Computed values

| Compound | Space group | System | Method | Result |
|---|---|---|---|---|
| AlN (aluminum nitride) | - | nearest-neighbor Ca_Al–Ca_Al pair, charge 0, spin 1, about C1 symmetry, nucleus: N with 3 Al at 1.90 to 1.95 Å and 1 Ca at 2.19 Å, 3.4 Å from the atom with the most spin | DD-PBE0 on HSE06 geometries | a_iso(¹⁴N) 11.8 MHz; axial part b of the ¹⁴N hyperfine interaction (A∥ = a_iso + 2b) 17.7 MHz; C_Q(¹⁴N) 4.90 MHz; integrated spin magnetization in the atom's Voronoi volume 0.736 electrons |
| BN | F-43m | Si on B's site next to a vacancy of N, charge 0, spin 1, about C3v symmetry, nucleus: N with 4 B at 1.56 to 1.58 Å, 3.39 Å from the atom with the most spin, mean of 3 alike | PBEsol on HSE06 geometries | a_iso(¹⁴N) -0.85 MHz; axial part b of the ¹⁴N hyperfine interaction (A∥ = a_iso + 2b) 0.40 MHz; integrated spin magnetization in the atom's Voronoi volume 0.006 electrons |